Calculated properties

Ba₄In₂O₇ (Cmcm, no. 63) | r2SCAN+rVV10 shifted to the HSE06 gap | static refractive index n(0) 1.97 | high-frequency dielectric constant 3.86 | optical constant n at 589 nm 2.02 | Δn(λ → ∞) 0.038 | Δn at 589 nm 0.046 | constringence 20
Pt₃Se₈Ta₂ (Pbam, no. 55) | r2SCAN shifted to the HSE06 gap | static refractive index n(0) 3.44 | high-frequency dielectric constant 11.8 | optical constant n at 589 nm 3.61 | Δn(λ → ∞) 0.038 | Δn at 589 nm 0.152 | photon energy hν at the 1 per micron onset of direct absorption 1.38 eV
C₂HCl₅ (P2₁/c, no. 14) | r2SCAN+rVV10 shifted to the HSE06 gap | static refractive index n(0) 1.72 | high-frequency dielectric constant 2.97 | optical constant n at 589 nm 1.75 | Δn(λ → ∞) 0.147 | Δn at 589 nm 0.157 | constringence 49
PbRaSn (P3m1, no. 156) | r2SCAN shifted to the HSE06 gap | static refractive index n(0) 7.14 | high-frequency dielectric constant 51.0 | optical constant n at 589 nm 4.08 | Δn(λ → ∞) 2.465 | Δn at 589 nm 0.774 | photon energy hν at the 1 per micron onset of direct absorption 0.20 eV
CH₃ClN₄O₄ (P2₁/c, no. 14) | r2SCAN+rVV10 shifted to the HSE06 gap | static refractive index n(0) 1.64 | high-frequency dielectric constant 2.69 | optical constant n at 589 nm 1.66 | Δn(λ → ∞) 0.155 | Δn at 589 nm 0.162 | constringence 61
C₁₂H₁₂F₃NO₃S (P1, no. 1) | r2SCAN+rVV10 shifted to the HSE06 gap | static refractive index n(0) 1.68 | high-frequency dielectric constant 2.83 | optical constant n at 589 nm 1.71 | Δn(λ → ∞) 0.177 | Δn at 589 nm 0.195 | constringence 31
zinc thiogallate (R3̄m, no. 166) | r2SCAN+rVV10 shifted to the HSE06 gap | static refractive index n(0) 2.44 | high-frequency dielectric constant 5.95 | optical constant n at 589 nm 2.56 | Δn(λ → ∞) 0.123 | Δn at 589 nm 0.141 | photon energy hν at the 1 per micron onset of direct absorption 2.70 eV
Cl₅CsK₂Pb (Immm, no. 71) | r2SCAN+rVV10 shifted to the HSE06 gap | static refractive index n(0) 1.72 | high-frequency dielectric constant 2.95 | optical constant n at 589 nm 1.76 | Δn(λ → ∞) 0.070 | Δn at 589 nm 0.095 | constringence 21
Sr3Pm2UP6 (C2/m) | r2SCAN+rVV10 shifted to the HSE06 gap | static refractive index n(0) 3.37 | high-frequency dielectric constant 11.4 | optical constant n at 589 nm 3.85 | Δn(λ → ∞) 0.258 | Δn at 589 nm 0.997 | photon energy hν at the 1 per micron onset of direct absorption 1.30 eV
MnO₄Zr (P2/c, no. 13) | r2SCAN+U shifted to the HSE06 gap | static refractive index n(0) 2.40 | high-frequency dielectric constant 5.77 | optical constant n at 589 nm 2.51 | Δn(λ → ∞) 0.155 | Δn at 589 nm 0.175 | constringence 16
RbPaO3 (Pm-3m) | r2SCAN shifted to the HSE06 gap + SOC | static refractive index n(0) 1.93 | high-frequency dielectric constant 3.74 | optical constant n at 589 nm 1.97 | constringence 37 | photon energy hν at the 1 per micron onset of direct absorption 5.23 eV | computed absorption onset energy minus bandgap 0.93 eV
Tl2Ac2US6 (C2/m) | r2SCAN+rVV10 shifted to the HSE06 gap | static refractive index n(0) 2.24 | high-frequency dielectric constant 5.01 | optical constant n at 589 nm 2.33 | Δn(λ → ∞) 0.075 | Δn at 589 nm 0.090 | photon energy hν at the 1 per micron onset of direct absorption 2.76 eV
C₆H₄CdN₄S₂ (P2₁/m, no. 11) | r2SCAN+rVV10 shifted to the HSE06 gap | static refractive index n(0) 1.87 | high-frequency dielectric constant 3.50 | optical constant n at 589 nm 1.93 | Δn(λ → ∞) 0.486 | Δn at 589 nm 0.525 | constringence 21
CuGa3As2Se2 (P-4m2) | r2SCAN shifted to the HSE06 gap | static refractive index n(0) 3.10 | high-frequency dielectric constant 9.58 | optical constant n at 589 nm 3.39 | Δn(λ → ∞) 0.063 | Δn at 589 nm 0.237 | photon energy hν at the 1 per micron onset of direct absorption 1.01 eV
KSe₂Sm (R3̄m, no. 166) | r2SCAN+rVV10 shifted to the HSE06 gap | static refractive index n(0) 2.29 | high-frequency dielectric constant 5.22 | optical constant n at 589 nm 2.44 | Δn(λ → ∞) 0.132 | Δn at 589 nm 0.183 | constringence 11
Bi₂Ca₂CsK (P4mm, no. 99) | r2SCAN shifted to the HSE06 gap + SOC | static refractive index n(0) 2.67 | high-frequency dielectric constant 7.13 | optical constant n at 589 nm 3.39 | Δn(λ → ∞) 0.033 | Δn at 589 nm 0.030 | photon energy hν at the 1 per micron onset of direct absorption 1.39 eV